HSE06 hybrid DFT predicts that Ag2CuInS4 (Fmm2) (remark: doubtful: it includes the strain energy of another functional's geometry) has an energy relative to the I-4 order of -4.555 meV/atom.
PBEsol+D3 predicts that Zn4SeSTe2 (Fmm2) (remark: doubtful: it includes the strain energy of another functional's geometry) has an energy relative to the I-4 order of 20.41 meV/atom.
DFT (PBEsol) gives LiCuAlGaSe4 (Aem2) an energy relative to the I-4 order of -0.696 meV/atom.
PBE0-1/3 gives MgAg2SnTe4 (Aem2) (remark: doubtful: it includes the strain energy of another functional's geometry) an energy relative to the I-4 order of 8.130 meV/atom.
BEEF-vdW predicts that Li2BeSiTe4 (Ama2) (remark: doubtful: it includes the strain energy of another functional's geometry) has an energy relative to the I-4 order of 129.1 meV/atom.
HSE03 predicts that MgZn2HgSe4 (Aem2) (remark: doubtful: it includes the strain energy of another functional's geometry) has an energy relative to the I-4 order of 0.600 meV/atom.
RPA@r²SCAN gives BiGa2AlN4 (Fmm2) an energy relative to the I-4 order of -0.068 meV/atom.
SCAN0 predicts that MgBeSnPbAs4 (P1) (remark: doubtful: it includes the strain energy of another functional's geometry) has an energy relative to the I-4 order of -5.174 meV/atom.
HSE06 hybrid DFT predicts that LiGaSnSe4 (Ama2) has an energy relative to the I-4 order of 70.25 meV/atom.
HSE06 hybrid DFT gives InGaAlTe4 (P-4) (P-4 configuration, 67% heteroatomic pairs) (remark: doubtful: it includes the strain energy of another functional's geometry) an energy relative to the I-4 order of 8.061 meV/atom.
OFR2 gives Li2TlGaSe4 (Aem2) (remark: doubtful: it includes the strain energy of another functional's geometry) an energy relative to the I-4 order of 29.54 meV/atom.
PBE0-1/3 gives Cu2ZnSnS4 (CZTS) (Fmm2) (remark: doubtful: it includes the strain energy of another functional's geometry) an energy relative to the I-4 order of 2.857 meV/atom.
DFT (PBEsol) gives AgCdSbS4 (P1) an energy relative to the I-4 order of 70.52 meV/atom.
HSE06 hybrid DFT predicts that AgAlGeS4 (P1) (remark: doubtful: it includes the strain energy of another functional's geometry) has an energy relative to the I-4 order of 102.7 meV/atom.
WC predicts that Ag2GaBSe4 (Aem2) (remark: doubtful: it includes the strain energy of another functional's geometry) has an energy relative to the I-4 order of 35.35 meV/atom.
HSE06 hybrid DFT predicts that CuAgGa2Se4 (P1) (remark: doubtful: it includes the strain energy of another functional's geometry) has an energy relative to the I-4 order of 62.56 meV/atom.